First-principles data

Formula & Space group & Functional & Elastic stiffness constant C44 [GPa] & VRH Poisson's ratio & Longitudinal wave velocity of the polycrystalline aggregate [km s⁻¹] & S-wave velocity of the polycrystalline material [km s⁻¹] & Debye characteristic temperature from elastic data [K] \\
\hline
HfCuNi3Zn & R3m, rhombohedral & PET-OMat-S (machine-learned potential) & 61.53 & 0.306 & 4.933 & 2.610 & 369.5 \\